Calculated properties

At the rev-vdW-DF2//r2SCAN+rVV10 level, the reaction Ge2H6 → GeH3* + GeH3* on amorphous HfO2 film surface with an areal OH density of 6.7/nm² (1.19 nm² supercell) (remark: not checked against measurements; one patch of a glass that a learned potential made) shows a reaction energy (from the separated reactants to the adsorbed products, with the surface annealed) of 0.12 eV.